orthorhombic Ca₃Ga₂Ge₂ [No. 71], neutral Ga interstitial, 35-atom cell | DFT-HSE06 | density of states within about 0.4 eV of the Fermi level 0.222 states/eV per atom
LaYAgZn [F-43m], Ni substituting for Ag, 1 in 8 | DFT (LDA) | density of states within about 0.4 eV of the Fermi level 1.007 states/eV per atom
tetragonal N₃Ti₂Zr [No. 139], neutral N vacancy (next to 2 Ti and 4 Zr), 30-atom cell | DFT-r2SCAN | density of states within about 0.4 eV of the Fermi level 0.413 states/eV per atom
hexagonal LaPt₄Zn₆ [No. 187], neutral Pt vacancy (10-fold site), 33-atom cell | DFT-HSE06 | density of states within about 0.4 eV of the Fermi level 0.313 states/eV per atom
cubic FeIr₃ [No. 221], Ru at the Fe position, 1 in 8 | DFT-PBEsol (remark: doubtful: the cells may be in different spin or electronic states, so their differences needn't come from the stated change) | density of states within about 0.4 eV of the Fermi level 1.128 states/eV per atom | spin polarisation near the Fermi level 8.50 % | net spin moment of the cell 10.95 μB | largest spin moment on one atom 2.520 μB
tetragonal CGe₄Sn [No. 119] | DFT-PBEsol | density of states within about 0.4 eV of the Fermi level 0.243 states/eV per atom
γ-trititanium pentoxide [No. 15] | DFT-PBEsol | density of states within about 0.4 eV of the Fermi level 0.695 states/eV per atom
NiAgIn4 [P4/mmm], neutral Ni-on-In antisite, 24-atom cell | rMS-RPBEl | density of states within about 0.4 eV of the Fermi level 0.477 states/eV per atom
orthorhombic AlCu₄La₂Sn₃ [No. 21] | DFT-r2SCAN | density of states within about 0.4 eV of the Fermi level 0.374 states/eV per atom
trigonal Hf₂Se₆V [No. 162] | DFT-r2SCAN | density of states within about 0.4 eV of the Fermi level 0.368 states/eV per atom | spin polarisation near the Fermi level 67.49 % | largest spin moment on one atom 1.509 μB
orthorhombic CaGaLaSi [No. 38], Sn at the Si position, 1 in 7 | DFT-PBEsol | density of states within about 0.4 eV of the Fermi level 0.564 states/eV per atom
HfNbNi2Si4 [P4mm] | DFT (LDA) | density of states within about 0.4 eV of the Fermi level 0.588 states/eV per atom
Sc2SbTe [R-3m] | DFT-r2SCAN | density of states within about 0.4 eV of the Fermi level 0.535 states/eV per atom
LuPd2Si [Pnma], Sb substituting for Si, 1 in 8 | DFT-r2SCAN | density of states within about 0.4 eV of the Fermi level 0.361 states/eV per atom
trigonal Hf₃NbS₈ [No. 164], P at the S position (site 3 of 4), 1 in 24 | DFT-r2SCAN | density of states within about 0.4 eV of the Fermi level 0.318 states/eV per atom
PtCu6Zn [P4/mmm] | DFT-HSE06 | density of states within about 0.4 eV of the Fermi level 0.202 states/eV per atom
tetragonal CoSiY [No. 129], Sc at the Y position, 1 in 8 | DFT-PBEsol | density of states within about 0.4 eV of the Fermi level 0.832 states/eV per atom | spin polarisation near the Fermi level 0.88 % | net spin moment of the cell 0.301 μB | largest spin moment on one atom 0.015 μB
NbAu2 [P6/mmm] | OFR2 | density of states within about 0.4 eV of the Fermi level 0.374 states/eV per atom
monoclinic S₃Se₅Sn₂V₂ [No. 8] | DFT (LDA) | density of states within about 0.4 eV of the Fermi level 0.567 states/eV per atom | largest spin moment on one atom 0.002 μB
L12 InPt₃, vanadium at the In position, 1 in 8 | SOGGA11 | density of states within about 0.4 eV of the Fermi level 0.642 states/eV per atom
tetragonal Al₂CuNiRu₂ [No. 99], neutral Al vacancy (14-fold site), 24-atom cell | BEEF-vdW | density of states within about 0.4 eV of the Fermi level 1.008 states/eV per atom
tetragonal CCoLa₂Pd [No. 123], neutral La vacancy, 30-atom cell | DFT (LDA) | density of states within about 0.4 eV of the Fermi level 0.569 states/eV per atom
monoclinic As₃B₅InP₃ [No. 8] | DFT-PBEsol | density of states within about 0.4 eV of the Fermi level 0.119 states/eV per atom
trigonal Bi₂RuSc₃Y₃ [No. 157], Cd at the Bi position, 1 in 6 | DFT-HSE06 (remark: doubtful: the average over energy may be far from the value at the Fermi level itself, and can even change the other way) | density of states within about 0.4 eV of the Fermi level 0.581 states/eV per atom